Calculated properties

trigonal ordered Cd0.5Zn0.5Se (space group P3m1) | DFT-PBEsol (remark: without LO-TO splitting) | highest phonon wavenumber at q = 0 (without LO–TO splitting): 231 cm⁻¹
trigonal BiTeF (space group P3m1), uniaxial strain ε = +1.6% along [11-20] | DFT (LDA) (remark: doubtful: it relaxed to a cell whose proportions differ from the given one's by over 8%; without LO-TO splitting) | highest phonon wavenumber at q = 0 (without LO–TO splitting): 191 cm⁻¹
tetragonal Ti4Cr (space group I4/m), under biaxial strain of -1.5% in the (001) plane | DFT-HSE06 (remark: without LO-TO splitting) | highest phonon wavenumber at q = 0 (without LO–TO splitting): 305 cm⁻¹
HgSbAs (space group P3m1) | DFT-r2SCAN (remark: without LO-TO splitting) | highest phonon wavenumber at q = 0 (without LO–TO splitting): 195 cm⁻¹